Calculated properties

| Compound | Symmetry | System | Functional | Remark | Result |
|---|---|---|---|---|---|
| AuPtRh2Mg4 (10-10) surface | R-3m | d_slab = 5.1 Å | BEEF-vdW | doubtful: it includes the strain energy of another functional's geometry | surface energy 1.5 J/m² |
| Pd5PtAl2 | I4/mmm | - | WC | doubtful: it includes the strain energy of another functional's geometry | enthalpy of mixing ΔH_mix from the Pm-3m end members Pt3Al and Pd3Al -3.566 meV per atom |
| MnTi2SeS5 | Cm | - | HSE06 | - | magnetization M 0.3 μ_B/atom |
| Tl2YNaCl6 (10-10) surface | R-3 | d_slab = 8.7 Å | r2SCAN | - | ionization potential (IP) 6.6 eV |